{"compound": "rhombohedral LaZr3C2N2", "space_group": "R-3m, No. 166", "method": "r2SCAN", "magnetization M [μB per atom]": 0.00}